First-principles data

compound  case  functional  remark  result
non-crystalline InGaZnO4  O atom (of a hydroxyl; neighbours In at 2.18 Å (which has 5 O), In at 2.23 Å (6 O), In at 2.52 Å (6 O); H at 0.970 Å; 0.97 Å from the defect) at interstitial H (charge +1; as a hydroxyl; nearest metals In at 2.6 Å, In at 2.6 Å, In at 2.8 Å, Ga at 3.3 Å and In at 3.3 Å)  r²SCAN with a full core hole  such values missed their lab check; a learned potential made the glass  oxygen K-edge absorption threshold shift ΔE relative to the same atom in the absence of the defect 2.26 eV; E_centroid(with defect) − E_centroid(without defect) for the same atom's O K-edge absorption 0.85 eV
SiO2(101) (α-cristobalite, 4.9 single silanols/nm²)  band of the O-H stretch of OH bonded to Hf (one mode per cell) at the reacting site after the step O-HfCl3* + H2O → O-HfCl2(OH)* + HCl (earlier: HfCl4 binds at O-H and loses Cl as HCl), simulation cell of 1.6 nm²  PBEsol  the product may have lower forms  average bond length for the stretching mode 0.973 Å